Computed values

Compound, Symmetry, Theory, Remark, Average volume per atom [Å³/atom]
scandium chromite (ScCrO3), "Pnma, no. 62", r2SCAN meta-GGA, not the ground state, 10.0
D019 PtCo3, -, r²SCAN+rVV10, -, 11.9
Ni4PtPd3Fe6, "P1, no. 1", DFT (PBEsol), -, 12.2
KYSiSe2S2, P21, MACE-MPA-0 (machine-learned potential), -, 27.4
Cd4Zn3HgSe4Te4, Cm, MACE-MPA-0+D3(BJ) (machine-learned potential), -, 29.6
Cu2BrCl3, Pm, rev-vdW-DF2, doubtful, 22.2
ordered CdS0.2Se0.8, "Immm, no. 71", DFT (PBEsol), -, 21.8
NiLa3Si3, "Imm2, no. 44", DFT (PBEsol), -, 22.6
Ge3As2P, "C2/m, no. 12", rev-vdW-DF2, -, 22.6
Zn2AuAg3Mg2Sr2, "C2, no. 5", PET-MAD-S 1.6 (machine-learned potential), -, 22.7
1T-niobium disulphide, -, r²SCAN+D3(BJ), -, 19.3
barium holmium niobate (Ba2HoNbO6), "Fm-3m, no. 225", MACE-MPA-0+D3(BJ) (machine-learned potential), -, 15.3